First-principles data

formula, symmetry, system, theory, result
Mo2Nb2CN3, I4/mmm, at 10 GPa, r2SCAN, DOS near E_F (about ±0.2 eV) 0.544 states/eV per atom
Sn2CGe, P-4m2, at 6 GPa, PBEsol, DOS near E_F (about ±0.2 eV) 0.160 states/eV per atom; ⟨v_F⟩ 3.996 10⁵ m/s